- clean, 2×1-reconstructed (001) face of silicon, band of the C-Si stretch of SiH bonded to C and two Cl (mixed with the skeletal bend at C bonded to four Si; one mode per cell) at the reacting site after the step SiH2Cl2(g) → SiHCl2* + H* (at the two atoms of one dimer (bare Si and bare C)), slab model with a cell area of 2.4 nm²: r2SCAN+rVV10 (remark: not checked against measurements; this method's intensities are noisy on Si and Ge, and weak ones by twofold or more; the product may have lower forms) IR intensity per cell with the field normal to the surface 58 km/mol
- pristine β-Si3N4(0001), band of the rock of CH3 bonded to C (mixed with the rock of CH3 bonded to N; rock of CH2 bonded to C and N; the 2nd highest in wavenumber of 4 such; 3 modes per cell) at the reacting site after the step Hf(NEtMe)4 → Hf(NEtMe)3* + NEtMe*, slab model with a cell area of 1.5 nm²: rev-vdW-DF2 (remark: not checked against measurements; the product may have lower forms) IR intensity per cell with the field normal to the surface 1.8 km/mol
- α-cristobalite SiO2(101) with a single-silanol density of 4.9 nm⁻², band of the torsion of OH bonded to Si (one mode per cell) at the reacting site before the step O-HfCl3* + H2S → O-HfCl2(SH)* + HCl (earlier: HfCl4 binds at O-H and loses Cl as HCl), slab model with a cell area of 1.6 nm²: r2SCAN+rVV10 (remark: not checked against measurements) IR intensity per cell with the field normal to the surface 3.5 km/mol
- 2×1-reconstructed (100) face of germanium with each row consisting of identically oriented OH–Ge–Ge–H dimers, band of the Ge-O stretch of O bonded to Ge and Hf (mixed with the Hf-O stretch of O bonded to Ge and Hf; one mode per cell) at the reacting site after the step O-H* + HfCl4 → O-HfCl3* + HCl, slab model with a cell area of 1.3 nm²: rev-vdW-DF2 (remark: not checked against measurements; the product may have lower forms) IR intensity per cell with the field normal to the surface 1.6 km/mol
- hydroxylated α-Al2O3(0001), with 15.3 bridging OH per nm², band of the O-H stretch of OH bonded to two Al (the higher in wavenumber of 2 such; 3 modes per cell) at the reacting site after the step O-H* + O-HfCl3* → (O)2HfCl2* + HCl (earlier: HfCl4 binds at O-H and loses Cl as HCl), 1.4 nm² cell: DFT-PBEsol (remark: not checked against measurements; the product may have lower forms; rough, from few k-points) infrared band strength per cell, summed over the two in-plane axes 6.5 km/mol
- hydroxylated (-111) surface of monoclinic HfO2 with 2.3 terminal OH/nm² and 2.3 bridging OH/nm², band of the bend of OH bonded to two Hf (the lower in wavenumber of 2 such; one mode per cell) at the reacting site before the step O-H* + SiMe2(NMe2)2 → O-SiMe2(NMe2)* + HNMe2, slab model with a cell area of 1.3 nm²: r2SCAN+rVV10 (remark: not checked against measurements) IR intensity per cell with the field normal to the surface 35 km/mol